DFT results

Compound  Symmetry  System  Functional  Remark  Result  experiment
RbTa8C4Se8  P-3m1  -  r²SCAN  -  formation energy per atom -0.96 eV/atom  -
kotoite-type trimagnesium diborate  -  -  r²SCAN  -  bulk modulus B_0 136 GPa  -
bismuth trioxide  P42/n  -  r²SCAN  -  D_calc 9.07 g/cm³; cohesive energy (E_coh) 3.86 eV/atom  Bi2O3 (P21/c): cohesive energy = 1735.6 kJ/mol (298.15 K, enthalpy of atomisation at 298 K); Bi2O3 (α (bismite), P21/c): density = 9.371 g/cm³ (298 K, X-ray density)
La2OTe2  Ibam  -  r²SCAN  -  D_calc 6.40 g/cm³; energy above the convex hull of competing phases 46 meV/atom; cohesive energy (E_coh) 5.60 eV/atom  -
CuZr4Se4S4  F-43m  (311) surface  r²SCAN  -  specific surface energy 0.63 J m⁻²  -
PaCo2  P-3m1  -  r²SCAN+rVV10  the magnetic order is undecided  site magnetic moment (max.) 1.22 μB; saturation magnetic polarisation J_s 0.29 T; Fermi-level spin polarization magnitude 25 %  -
HfW6O12  R-3  -  r²SCAN  -  average volume per atom 12.4 Å³/atom  -
Ga3RhO6  R-3  -  r²SCAN  -  rigidity modulus 98 GPa; elastic modulus 257 GPa  -
Ti2Nb3Al2Si2  Pnma  -  r²SCAN  -  net magnetic moment μ 0.00 Bohr magnetons per atom  -
silver aluminum disulfide  P-4m2  -  r²SCAN+rVV10  -  bulk modulus B_0 74 GPa  -
Ta18Ru7  I4/mmm  -  r²SCAN  -  net magnetic moment μ 0.00 Bohr magnetons per atom  -
TbEr3Br6  P2/m  -  r²SCAN+rVV10  4f levels left out  calculated bandgap energy 0.96 eV  -
ErY16Ni15O55F  R3m  -  r²SCAN+U  -  average volume per atom 10.9 Å³/atom  -
Ni6Ru2Al7Si2  P-3m1  -  r²SCAN  -  D_calc 6.25 g/cm³; energy above the convex hull of competing phases 91 meV/atom; cohesive energy (E_coh) 5.00 eV/atom; total density of states (TDOS) at E_F 0.54 per eV per atom  -
Ba2Sn  Pnma  -  r²SCAN+rVV10  -  average volume per atom 43.4 Å³/atom  -
Mg6NiFeO8  Immm  -  r²SCAN+U  -  formation energy per atom -2.61 eV/atom  -